First-principles data

* SrMgPdAg (R3m), Ni substituting for Pd, 1 in 8: r2SCAN meta-GGA energy of substitution 1.49 eV
* PdCo6 (#139): PET-OMat-S (machine-learned potential) frequency of the lowest Γ-point optical mode (negative values denote imaginary frequencies) 90.58 cm⁻¹
* SnSr2O4 (#64), rhenium dopant on a tin site, 1 in every 4 substituted: r2SCAN meta-GGA net magnetic moment of the simulation cell (spin only) 3 μ_B
* palmierite-type V2Sr3O8: HSE06 hybrid DFT formation energy per atom -2.99 eV per atom
* PdPtTe3S, copper dopant on a platinum site in a sheet, 1 in every 4 substituted: rVV10 N(E) within ~0.4 eV of EF 0.493 states/eV per atom
* Cu5S4 (#121), neutral vacancy on the copper sublattice (site 2 of 3), supercell of 36 atoms, under copper-rich conditions: DFT (PBEsol) formation energy E_f 1.35 eV
* Zr3HfS6 (010) (#12), 16.0 Å thick film: r2SCAN meta-GGA work function 4.04 eV
* In4Ni2MgCa (#38): DFT (PBEsol) N(E) within ~0.2 eV of EF 0.423 states/eV per atom, Voigt–Reuss–Hill shear modulus 31.83 GPa, E_VRH 83.28 GPa, isotropic Poisson ratio (VRH) 0.308, longitudinal sound speed in the polycrystalline material 4.130 km s⁻¹, polycrystalline transverse sound velocity 2.174 km s⁻¹
* Pt2S2SeTe (#8): HSE06 hybrid DFT (remark: doubtful: the average over energy may be far from the value at the Fermi level itself, and can even change the other way) N(E) within ~0.4 eV of EF 0.086 states/eV per atom
* Sr3ScIn12 (P4/mmm), neutral In-on-Sr antisite (site 1 of 2), 32-atom cell, from the pure elements: r2SCAN+SOC (remark: doubtful: it includes the strain energy of another functional's geometry) formation energy E_f 1.77 eV
* ScInTe2 (R3m): r2SCAN+SOC (remark: doubtful: the average over energy may be far from the value at the Fermi level itself, and can even change the other way) N(E) within ~0.4 eV of EF 0.234 states/eV per atom
* Pt2HfSi2 (100) (#139), 7.9 Å thick film: HSE06 hybrid DFT work function 4.80 eV